Simulation summary

When Ti6TaIn (space group R-3m) is calculated with r2SCAN, the electric field gradient Vzz at Ta is 5.51 ×10²¹ V/m², the Ta-site field-gradient asymmetry parameter is 0.00, the Ta quadrupolar coupling constant CQ (absolute value) is 423 MHz, the Ta NQR frequency ν_NQR (highest line) is 90.6 MHz, the electric field gradient Vzz at In is 0.72 ×10²¹ V/m² and the In-site field-gradient asymmetry parameter is 0.00.
When LaPS (space group Pnma) is calculated with r2SCAN, the electric field gradient Vzz at P is -11.4 ×10²¹ V/m² and the P-site field-gradient asymmetry parameter is 0.66.
When Cs2MgTe2 (space group Ibam) is calculated with r2SCAN+rVV10, the electric field gradient Vzz at Cs is -3.36 ×10²¹ V/m², the Cs-site field-gradient asymmetry parameter is 0.48, the Cs quadrupolar coupling constant CQ (absolute value) is 0.279 MHz, the Cs NQR frequency ν_NQR (highest line) is 0.058 MHz, the electric field gradient Vzz at Mg is -0.42 ×10²¹ V/m² and the Mg-site field-gradient asymmetry parameter is 0.35.
When Ti4MnCo5 (space group P4/mmm) is calculated with r2SCAN, the electric field gradient Vzz at Mn is 0.87 ×10²¹ V/m², the Mn-site field-gradient asymmetry parameter is 0.00, the Mn quadrupolar coupling constant CQ (absolute value) is 6.94 MHz and the Mn NQR frequency ν_NQR (highest line) is 2.08 MHz.
When K2PtCl6-type Rb2MoBr6 is calculated with r2SCAN+U+rVV10, the electric field gradient Vzz at Rb is 0.53 ×10²¹ V/m², the Rb-site field-gradient asymmetry parameter is 0.00, the Rb quadrupolar coupling constant CQ (absolute value) is 1.69 MHz, the Rb NQR frequency ν_NQR (highest line) is 0.847 MHz, the electric field gradient Vzz at Mo is 14.9 ×10²¹ V/m² and the Mo-site field-gradient asymmetry parameter is 0.00.
When BaAgGaSn2 (space group I-4m2) is calculated with r2SCAN, the electric field gradient Vzz at Ba is 2.40 ×10²¹ V/m², the Ba-site field-gradient asymmetry parameter is 0.00, the Ba quadrupolar coupling constant CQ (absolute value) is 13.7 MHz, the Ba NQR frequency ν_NQR (highest line) is 6.85 MHz, the electric field gradient Vzz at Ag is -3.68 ×10²¹ V/m² and the Ag-site field-gradient asymmetry parameter is 0.00.
When SrMgZnIn2 (space group I-4m2) is calculated with r2SCAN, the electric field gradient Vzz at Sr is 2.64 ×10²¹ V/m², the Sr-site field-gradient asymmetry parameter is 0.00, the Sr quadrupolar coupling constant CQ (absolute value) is 19.5 MHz, the Sr NQR frequency ν_NQR (highest line) is 3.25 MHz, the electric field gradient Vzz at Mg is -0.72 ×10²¹ V/m² and the Mg-site field-gradient asymmetry parameter is 0.00.
When KNa2Tl3I6 (space group C2/m) is calculated with r2SCAN+rVV10, the electric field gradient Vzz at K is 0.55 ×10²¹ V/m², the K-site field-gradient asymmetry parameter is 0.67, the K quadrupolar coupling constant CQ (absolute value) is 0.807 MHz, the K NQR frequency ν_NQR (highest line) is 0.432 MHz, the electric field gradient Vzz at Na is -0.167 ×10²¹ V/m² and the Na-site field-gradient asymmetry parameter is 0.49.
We ran r2SCAN+rVV10 on LiGdTe2 (space group R-3m) and found that its electric field gradient Vzz at Li is 0.008 ×10²¹ V/m², its Li-site field-gradient asymmetry parameter is 0.01, its Li quadrupolar coupling constant CQ (absolute value) is 0.0074 MHz, its Li NQR frequency ν_NQR (highest line) is 0.0037 MHz, its electric field gradient Vzz at Gd is -0.38 ×10²¹ V/m² and its Gd-site field-gradient asymmetry parameter is 0.17.
We ran r2SCAN on Ba3Al10TiO20 (space group C2/m) and found that its electric field gradient Vzz at Ti is -5.59 ×10²¹ V/m², its Ti-site field-gradient asymmetry parameter is 0.27, its Ti quadrupolar coupling constant CQ (absolute value) is 33.4 MHz and its Ti NQR frequency ν_NQR (highest line) is 7.10 MHz.
We ran r2SCAN+rVV10 on BaGaBi2 (space group C2/c) and found that its electric field gradient Vzz at Ba is -2.59 ×10²¹ V/m², its Ba-site field-gradient asymmetry parameter is 0.40, its Ba quadrupolar coupling constant CQ (absolute value) is 14.8 MHz, its Ba NQR frequency ν_NQR (highest line) is 7.58 MHz, its electric field gradient Vzz at Ga is 1.50 ×10²¹ V/m² and its Ga-site field-gradient asymmetry parameter is 0.76.
We ran r2SCAN+rVV10 on Sr2CaAs2 (space group Ibam) and found that its electric field gradient Vzz at Sr is -6.35 ×10²¹ V/m², its Sr-site field-gradient asymmetry parameter is 0.14, its Sr quadrupolar coupling constant CQ (absolute value) is 46.8 MHz, its Sr NQR frequency ν_NQR (highest line) is 7.79 MHz, its electric field gradient Vzz at Ca is 2.12 ×10²¹ V/m² and its Ca-site field-gradient asymmetry parameter is 0.97.